Calculated properties

r²SCAN run on Ti3CO2 [Fddd], (111) surface, ending in TiO over O finished: outward relaxation of surface O atoms relative to the slab center = -0.24 Å, outward relaxation of surface Ti atoms relative to the slab center = -0.34 Å
r²SCAN with HSE06 band edges run on NbLuO4 [P2/c, No. 13], Vac_O center, at (x, y, z) = (0.26, 0.44, 0.98), Wyckoff 4g (remark: further charges may be stable) finished: free-to-bound emission linewidth at 300 K (hole capture in charge state +1) = 0.72 eV
r²SCAN run on γ-Cu3Sn [Fm-3m], (111) surface, ending in half a plane of Cu over Cu and Sn finished: work function = 4.2 eV
r²SCAN with HSE06 band edges run on cubic Mg3P2, Vac_Mg center (remark: further charges may be stable) finished: zero-phonon energy for electron capture at a centre of charge -1 = 1.19 eV, lattice relaxation energy for electron capture by the -1 charge state = 0.35 eV, average phonon energy for electron capture in charge state -1 = 37 meV, lower limit on the Huang–Rhys factor for electron capture by a center of charge -1 = 9.3, classical energy barrier to non-radiative electron capture by the defect in charge state -1 = 0.51 eV, PL band maximum ħω_max for radiative capture of a CBM electron in charge state -1 = 0.84 eV
r²SCAN run on Al7Ag2Ca2Sr [R-3m, No. 166], (10-11) surface, top layer Ca, then Al finished: work function = 2.9 eV
r²SCAN+U run on In2VO5 [Pna21], (100) surface, ending in 2 O over InV finished: on-site magnetic moment μ of the outermost V atoms = 0.74 Bohr magnetons
r²SCAN with HSE06 band edges run on rutile TiO2 [P42/mnm], interstitial Mg (remark: further charges may be stable) finished: E(+2/+1) - E_VBM = 3.25 eV, E_CBM - E(+2/+1) = 0.13 eV
HSE06 run on Bi2Ba6Te3O18 [Immm, No. 71], (001) surface, top layer 2 O, then BiTeO2, from the bulk band edges finished: ionisation energy = 6.5 eV
r²SCAN run on B1 ZnSe, (110) surface, top layer ZnSe, then ZnSe finished: surface formation energy = 0.5 J m⁻² [observed: ZnSe (F-43m): surface energy 0.6 J/m² ((110) face, fracture energy, fracture experiments)]
HSE06 run on NdHO [P4/nmm, No. 129], (201) surface, top layer H3O3, then HO, from the bulk band edges (remark: 4f levels left out) finished: conduction band minimum below the vacuum level = 2.7 eV
r²SCAN with HSE06 band edges run on Zn2K3F7 [I4/mmm, No. 139], Li_Zn center (remark: further charges may be stable) finished: acceptor ionization energy (0/−1) = 1.64 eV, E_CBM - E(0/−1) = 4.99 eV
r²SCAN run on ZrHfO4 [Pc, No. 7], Ta_Hf–Y_Hf center, ordered mixed crystal (remark: some electrons of Ta_Hf–Y_Hf(-4) may be the host's own; some electrons of Ta_Hf–Y_Hf(-5) may be the host's own; Ta_Hf–Y_Hf(-5) may not be converged) finished: E(−4/−5) - E_VBM = 4.67 eV